First-principles data

1. gas-phase dissociative electron attachment e⁻ + Ta(NEt)I3 → Ta(NEt)I2⁻ + I: CCSD(T)//ωB97X-D3(BJ) (remark: not checked against measurements; a ground state's spin is unsure) thermochemical threshold energy at 0 K 1.91 eV
2. amorphous InGaO_x (In/Ga = 1/1), In atom (bonded to 5 O; 2.51 Å from the defect) at interstitial H (charge +1; as a hydroxyl; nearest metals In at 2.5 Å, Ga at 2.5 Å, Ga at 2.7 Å, Ga at 3.1 Å and Ga at 3.1 Å): HSE06 on r2SCAN geometries (remark: such values missed their lab check, which had only other elements; a learned potential made the glass; includes a lasting rearrangement of the glass) quadrupole coupling C_Q of ¹¹⁵In 95 MHz
3. Au adatom on single-layer 1T-ZrS₂: transition-state theory on PBEsol with r2SCAN+rVV10's prefactor (remark: the same calculation in r2SCAN+rVV10 missed its lab check on barriers) rate per path of hopping in the easiest direction (25 °C) 1.2e+06 s⁻¹, rate per path of hopping in the easiest direction (100 °C) 2.2e+07 s⁻¹, rate per path of hopping in the easiest direction (250 °C) 5.6e+08 s⁻¹, rate per path of hopping in the easiest direction (400 °C) 3.4e+09 s⁻¹
4. amorphous Zn2SiO4, reaction Si-O + NH3 → Si-NH2 + H-O of one molecule with one Si-O bond, at one 1.63 Å bond picked for a low transition state, with the attacked Si bonded to 4 O, and the leaving O to 1 Si and 2 Zn at angles of 112° and 141° to the bond, before the molecule comes: r2SCAN+rVV10 (remark: a learned potential made the glass) Bader charge of the attacked Si 3.22 e, Bader charge of the leaving O -1.49 e
5. Ge-doped GaP (F-43m, 6.25% of P sites substituted, 1.5×10²¹ cm⁻³), neutral dopants in a periodic supercell, undoped r2SCAN lattice parameters, without SOC: HSE06 on r2SCAN geometries (remark: not checked against measurements; the mass is rough, as the band is strongly mixed) band velocity relative to the undoped band's (corrected for the array's band folding, at the Fermi surface) 1.04
6. CH3OH adsorbed on Rh(111) precovered with 1.9 (MeCp) per nm², 1.57 nm² cell: r2SCAN+rVV10//rev-vdW-DF2 (remark: the same calculation in rev-vdW-DF2 missed its lab check on clean surfaces; the slab's lower magnetic state isn't used) adsorption energy (negative if bound) -0.59 eV
7. amorphous InZnO_x (In/Zn = 2/1), O atom (bonded to 4 In at 2.18 to 2.26 Å), defect-free quenched configuration #4: r²SCAN (remark: such values missed their lab check; a learned potential made the glass) quadrupole coupling C_Q of ¹⁷O 1.95 MHz, field-gradient asymmetry η 0.42
8. NbBr₅ on NbSi₂(101̄2) with Si termination and an Br precoverage of 6.5 per nm², in-plane cell area 1.53 nm²: RPBE//rev-vdW-DF2 (remark: the same calculation in rev-vdW-DF2 missed its lab check on clean surfaces; the surface itself rearranges) adsorption energy (negative if bound) 0.42 eV
9. amorphous In-Ga-Zn-O (In:Ga:Zn = 4:1:1), O atom (bonded to 2 In, 1 Ga and 1 Zn; to 2 In and 1 Zn without the defect; 2.61 Å from the defect) at interstitial H (charge -1; as H on metal; nearest metals Zn at 1.7 Å, In at 1.8 Å, Ga at 2.8 Å, In at 3.3 Å and In at 3.4 Å): r²SCAN (remark: not checked against measurements; a learned potential made the glass; usually not the lowest form at this charge; without the cell's charged background, about 0.2 eV higher per unit of positive charge; with the core hole its sign may differ) initial-state O 1s binding-energy shift (relative to its element's mean in the defect-free film) -0.01 eV, initial-state O 1s binding-energy shift (relative to the same atom without the defect) 0.16 eV
10. a single H adatom on monolayer 1T-PtSe2: transition-state theory on rev-vdW-DF2 (remark: the same calculation in r2SCAN+rVV10 missed its lab check on barriers; the prefactor is assumed, and may be tenfold off) rate per path of hopping in the easiest direction (25 °C) 13000 s⁻¹, rate per path of hopping in the easiest direction (100 °C) 890000 s⁻¹, rate per path of hopping in the easiest direction (250 °C) 1.2e+08 s⁻¹, rate per path of hopping in the easiest direction (400 °C) 2e+09 s⁻¹
11. CoSi₂ (space group Fm3̄m, No. 225), (111) cleavage through a layer of substitutional Pd on Co sites, CaF2-type structure, Pd areal density 2.05 nm⁻² or 1 per 4 in-plane primitive cells, neutral supercell, cut between layers spaced 1.53 Å, Si outermost on both faces: PBEsol on rescaled r2SCAN geometries (remark: not checked against measurements) change in the relaxed work of separation per Pd atom (its segregation energy from the crystal to the new surface, negative if it embrittles) -0.62 eV, relative change in the relaxed work of separation (from the pure crystal's) -5.9 %, relaxed work of separation (both faces together) 3.22 J/m²
12. Re-doped Σ11 (113)[11̄0] symmetric tilt grain boundary in fcc Cu, areal solute density 1/0.85 nm⁻²: r²SCAN (remark: only its sign was checked against measurements) Rice-Wang change in the work of separation per solute atom (negative if embrittling) (solute at its most stable site on either fracture surface) -0.04 eV, change in the work of separation per area (solute at its most stable site on either fracture surface) -0.01 J/m²
13. C (space group Fd3̄m, No. 227), Rh substitutional (Rh_C), charge +1, atom: C with 3 C at 1.50 to 1.51 Å and 1 Rh at 1.82 Å, 1.8 Å from the defect: r2SCAN ΔSCF (remark: such values missed their lab check; one k-point can split like atoms by about 0.3 eV) core-level C 1s binding-energy shift (relative to the perfect crystal) 0.29 eV, initial-state part of the C 1s shift (relative to the perfect crystal) 0.73 eV, final-state (screening) part of the C 1s shift (relative to the perfect crystal) -0.44 eV
14. SiO₂(101) (α-cristobalite, 4.9 single silanols/nm²), reaction O-Si(OEt)3* + N2H4 → O-Si(OEt)2(NHNH2)* + EtOH (co-reactant's ligand exchange; following O-H* + Si(OEt)4 → O-Si(OEt)3* + EtOH; the grafted Si is bonded to one O of the surface), in-plane supercell area of 1.63 nm²: HSE06-D3(BJ)//r2SCAN+rVV10 with a CCSD(T) cluster correction (remark: not checked against measurements) adsorption energy before reaction (negative if bound) -0.86 eV, reaction energy (from the separated reactants to the separated products) 0.56 eV, reaction energy (from the separated reactants to the adsorbed products, before desorption) -0.01 eV, desorption energy of the gaseous product 0.57 eV
15. glassy InGaZnO₄, O atom (bonded to 3 In; 3.32 Å from the defect) at an O vacancy with one H 2.3 Å away (charge -1; as H on metal; the missing O was bonded to 3 In and 1 Ga; the metals nearest to the vacant site are In at 1.9 Å, In at 1.9 Å, Ga at 2.1 Å, In at 2.6 Å and Ga at 3.6 Å): HSE06 on r2SCAN geometries (remark: such values missed their lab check; a learned potential made the glass; it may ionize in a larger cell; metals trap two of the electrons, and in HSE06 such forms are almost never as stable as charge +1) quadrupole coupling C_Q of ¹⁷O 4.94 MHz
16. the aqueous cleavage of the Si-Ge bond of Si(GeH3)2(OH)-GeH3 (a cluster model of SiGe) by HF2⁻ with NH4⁺, 3 further explicit waters, etchant at 1 mol/L, its parts already together, associative path: ωB97M-V/SMD//B3LYP-D4 (remark: this method missed its lab check; no saddle was found, so a constrained structure stands in for it) Gibbs energy of the second transition state relative to the separated reactants (Si-Ge breaks, 25 °C) 58.9 kJ/mol